Simulation summary

formula; case; functional; average DOS within approximately ±0.4 eV of the Fermi level [states/eV per atom]; spin polarization around the Fermi energy [%]; net magnetic moment of the simulation cell (spin only) [μB]; largest single-site spin moment (m_max) [μB]
full-Heusler AlFeCo2; Pt_Fe, substitution level 1/8; DFT-HSE06; 0.354; -24.37; 42.55; 3.233